crystal & symmetry & case & method & result \\
\hline
Si & Fd-3m & cleavage through a sheet of As on Si sites in the (111) plane, 7.8 As per nm² or 1 per primitive cell of the plane, neutral cell, cut between atomic planes 2.36 Å apart, with As on the relaxed surface after cleaving & r2SCAN & Bader charge of As -0.69 e; shortest As-Si distance 2.445 Å; height of As above the outermost host atom 1.02 Å; magnetic moment of As 0.00 μB \\
CuAu-type As$_2$GaIn & - & Te$_{\mathrm{As}}$ defect, In and Ga in alternate (001) planes (the real alloy is mostly random), charge +1, atom: As with 2 Ga at 2.48 Å and 2 In at 2.61 to 2.64 Å, 4.2 Å from the defect & r2SCAN & Bader charge of As (ground state) -0.69 e; change in the Bader charge of As (from the perfect crystal) 0.00 e \\
zinc-blende GaAs & F-43m & Zn on Ga's site next to interstitial Li, charge 0 & r2SCAN & Bader charge of As (mean over 2 atoms 2.0 Å from the defect's centre) -0.82 e; Bader charge of Ga (mean over 4 atoms 3.2 Å from the defect's centre) 0.63 e; Bader charge of As (mean over 2 atoms 3.4 Å from the defect's centre) -0.67 e; Bader charge of As (mean over 2 atoms 3.5 Å from the defect's centre) -0.81 e; Bader charge of Ga (one atom 4.3 Å from the defect's centre) 0.63 e; Bader charge of Ga (mean over 3 atoms 5.1 Å from the defect's centre) 0.67 e \\